Task: estimate the HSE06 with spin–orbit coupling result for electron transport in cubic Sr2NF (Fd-3m, cubic).
Answer: peak thermoelectric power factor per relaxation time at 600 K for a thermopower magnitude of 100 μV/K or more 6.8 ×10¹⁰ W/(m K² s) and peak thermoelectric power factor per relaxation time at 900 K for a thermopower magnitude of 100 μV/K or more 16 ×10¹⁰ W/(m K² s)